First-principles data

## LaCu2NiFe4O12 (Immm)
r2SCAN+U results
magnetic moment per atom: 0.00 μ_B/atom

## AgHg2InTe4 (I-42m, No. 121), point defect H_i
the study of a defect (r2SCAN, against HSE06's band edges) results
defect formation energy (DFE) with EF at the center of the band gap, under defect-favoring growth conditions: 1.23 eV